Calculated properties

When NpZn3 (Pm-3m) is calculated with r2SCAN meta-GGA (remark: not the ground state), the electronic DOS in a window of about ±0.4 eV centered on the Fermi energy is 1.389 states/eV per atom and the largest atomic spin magnetic moment is 3.714 Bohr magnetons.

We ran r2SCAN meta-GGA on ReNi5Al (P4/mmm) and found that its electronic DOS in a window of about ±0.4 eV centered on the Fermi energy is 0.865 states/eV per atom, its GH is 61.03 GPa, its polycrystalline Young's modulus (Hill) is 164.3 GPa, its maximum phonon frequency at Γ (simulation cell) is 381.2 1/cm, its Hill-averaged Poisson ratio is 0.346 and its longitudinal acoustic velocity (polycrystalline average) is 5.159 km s⁻¹.

We ran r2SCAN meta-GGA on Cu4Ag2PdIn3Sn2 (Pm) (+2% uniaxial strain along [001]) and found that its electronic DOS in a window of about ±0.4 eV centered on the Fermi energy is 0.339 states/eV per atom and its uniaxial stress σ (positive in tension) is 1.124 GPa.

We ran r²SCAN+rVV10 on TiNiPt2AlGa (Pmm2) (Pmm2 order with 50% unlike pairs) and found that its electronic DOS in a window of about ±0.4 eV centered on the Fermi energy is 0.620 states/eV per atom.

We ran HSE06+D3(BJ) on NbMoWReSe8 (Pmm2) (-0.75% biaxial strain in the (010) plane) and found that its electronic DOS in a window of about ±0.4 eV centered on the Fermi energy is 0.286 states/eV per atom, its E_strain is 1.333 meV atom⁻¹ and its half-trace of the in-plane stress tensor (compression negative) is -1.577 GPa.

We ran r²SCAN+rVV10 on Mn6SiC2F6 (P-31m) and found that its electronic DOS in a window of about ±0.4 eV centered on the Fermi energy is 0.170 states/eV per atom, its electron spin polarization in an energy window around EF is 69.74 % and its largest atomic spin magnetic moment is 4.027 Bohr magnetons.

We ran r²SCAN-L on SbTl3 (Pm-3m) and found that its electronic DOS in a window of about ±0.4 eV centered on the Fermi energy is 0.473 states/eV per atom.

When Hf3NbO8 (P-4m2) (-0.75% biaxial strain in the (001) plane) is calculated with MS2 (remark: doubtful: the average over energy may be far from the value at the Fermi level itself, and can even change the other way), the electronic DOS in a window of about ±0.4 eV centered on the Fermi energy is 0.314 states/eV per atom.

When Sc9Al3N2 (P-3m1) is calculated with SCAN, the electronic DOS in a window of about ±0.4 eV centered on the Fermi energy is 0.767 states/eV per atom.

When InGaAs2 (R-3m) is calculated with DFT (PBEsol), the electronic DOS in a window of about ±0.4 eV centered on the Fermi energy is 0.539 states/eV per atom and the configurational energy (P4/mmm ordering taken as zero) is -31.64 meV atom⁻¹.

When CaLaY2Te4 (Imma) (Imma order with 46% unlike pairs) is calculated with DFT (PBEsol), the electronic DOS in a window of about ±0.4 eV centered on the Fermi energy is 0.522 states/eV per atom and the configurational energy (P2/m ordering taken as zero) is 0.026 meV atom⁻¹.

When Co2Sn3 (P-4c2) (+2% biaxial strain in the (001) plane) is calculated with DFT-LDA, the electronic DOS in a window of about ±0.4 eV centered on the Fermi energy is 0.767 states/eV per atom, the electron spin polarization in an energy window around EF is -8.38 % and the largest atomic spin magnetic moment is 0.477 Bohr magnetons.

We ran BEEF-vdW on OsSn2 (Fmmm) (on the lattice of FeSn2) and found that its electronic DOS in a window of about ±0.4 eV centered on the Fermi energy is 0.693 states/eV per atom.

When Nb12O29 (C2/m) is calculated with r²SCAN+SOC, the electronic DOS in a window of about ±0.4 eV centered on the Fermi energy is 0.178 states/eV per atom.

When SnPt3Se8 (P-3m1) is calculated with r²SCAN-L, the electronic DOS in a window of about ±0.4 eV centered on the Fermi energy is 0.157 states/eV per atom.

When CoRhAg14 (Cmmm) is calculated with DFT (PBEsol), the electronic DOS in a window of about ±0.4 eV centered on the Fermi energy is 0.542 states/eV per atom, the electron spin polarization in an energy window around EF is -35.42 % and the largest atomic spin magnetic moment is 1.741 Bohr magnetons.